{"formula": "Ba3ZrTi2O9", "sg": "Amm2, No. 38", "case": "-1% uniaxial strain along [100]", "xc": "PBE", "strain energy E_s [meV per atom]": 0.829, "longitudinal stress in uniaxial tension (+) or compression (−) [GPa]": -1.849}
{"formula": "hexagonal ZnSe", "xc": "PBE+D3(BJ)", "static k value": 9.9, "measured": "ZnSe (phase not stated): static permittivity = 8.8 (linear extrapolation to 0 K from data above 100 K)"}